First-principles data

vdW-DF2 run on monoclinic Sc2S3 (discandium trisulfide) [P21/m, no. 11] finished: enthalpy of formation = -2.12 eV/atom; vs experiment: Sc2S3 (Fddd): formation enthalpy -1171.5 kJ/mol, or -2.4284 eV/atom (298 K)
PBEsol run on monoclinic SnPtTe4 [P2/m, no. 10] finished: enthalpy of formation = -0.17 eV/atom
HSE06 run on trigonal NbHfC [P3m1, no. 156] (remark: doubtful: it includes the strain energy of another functional's geometry) finished: enthalpy of formation = -0.66 eV/atom
N12 run on SnHg3STe3 [Pmm2] finished: enthalpy of formation = -0.06 eV/atom
GAM run on Ti4SnGeAs2Te4 [I-42m] (remark: doubtful: it includes the strain energy of another functional's geometry) finished: enthalpy of formation = -0.16 eV/atom
MACE-MPA-0 (machine-learned potential) run on cubic WMoIrAl [F-43m, no. 216] finished: enthalpy of formation = -0.25 eV/atom
PET-OMat-S (machine-learned potential) run on V6Mo3Ti2Cr [Immm] finished: enthalpy of formation = -0.03 eV/atom
SevenNet-0 (machine-learned potential) run on tetragonal Ba3In2O5Se [P4/mmm, no. 123] finished: enthalpy of formation = -2.08 eV/atom
r²SCAN+D3(BJ)+SOC run on Cd5SeTe4 [I-4m2] (remark: doubtful: it includes the strain energy of another functional's geometry) finished: enthalpy of formation = -0.55 eV/atom
PBEsol run on orthorhombic ordered Ni2Si0.5Ge0.5 [Imma, no. 74] finished: enthalpy of formation = -0.43 eV/atom
MS-B86bl run on orthorhombic Nb3RuCN2 [Imm2, no. 44] (remark: doubtful: it includes the strain energy of another functional's geometry) finished: enthalpy of formation = -0.49 eV/atom
PBEsol run on monoclinic Pb4Cd2Se3STe2 [Cm, no. 8] finished: enthalpy of formation = -0.44 eV/atom